DFT results

Task: estimate the GFN1-xTB (tight binding) result for β-Sn (I41/amd, No. 141) (-2.4% uniaxial strain along [110], other dimensions held) (remark: without LO-TO splitting).
Answer: maximum zone-center phonon frequency (no LO-TO splitting) 222 cm^-1
Experiment gives unstrained Sn (β-Sn, I41/amd) a highest zone-centre phonon of 132.5 cm⁻¹ (Γ5 mode, neutron scattering).